According to LAK on r2SCAN geometries, the 102 O atoms in non-crystalline In–Ga–Zn oxide with [In]:[Ga]:[Zn] = 2:3:1 (non-defective cell, melt-quench realization 8) (remark: such values missed their lab check; a learned potential made the glass) has a site-averaged absolute value of C_Q for ¹⁷O (all O sites) of 3.97 MHz, an average absolute nuclear quadrupole coupling constant (C_Q) of ¹⁷O for the 63 sites with 3-fold metal coordination of 4.70 MHz and an average absolute nuclear quadrupole coupling constant (C_Q) of ¹⁷O for the 39 sites with 4-fold metal coordination of 2.80 MHz.